Crystal & Space group & Case & Theory & Lattice parameter along the a axis [Å] & Lattice parameter c [Å] & Doped-site bond distance d_avg, averaged over the 6 nearest neighbours [Å] & Volume change per atom [%] \\
\hline
TaWSSe₃ & P6̄m2 & Bi_Ta center, 1 in every 6 substituted & r²SCAN+rVV10 & 3.393 & 25.73 & 2.794 & 2.967 \\